First-principles data

[DFT (PBEsol)] Hf₂TiCN₂ in P3m1, neutral nitrogen vacancy (next to 6 Hf), 24-atom host supercell: density of states within about 0.4 eV of the Fermi energy = 0.314 states/eV per atom
[DFT (PBEsol)] ScAl₅N₆ in Cm, neutral nitrogen vacancy (site 1 of 6), 36-atom host supercell: mean outward NN displacement Δr around the defect = -0.031 Å, maximum displacement of a host atom from its unrelaxed position = 0.153 Å
[revPBE] Nb₂V₂CN₃ in Cm: density of states within about 0.2 eV of the Fermi energy = 0.463 states/eV per atom
[mBJ] ordered Sn₀.₅Si₀.₂₅Ge₀.₂₅O₂ in Immm, neutral germanium on the tin site, 24-atom host supercell: theoretical largest spacing between adjacent energy levels near the Fermi level = 3.023 eV, theoretical energy separation between the highest filled and lowest empty states = 3.023 eV